compound; symmetry; method; volume [A^3/atom]
AgBS2; I-42d; PBEsol; 15.7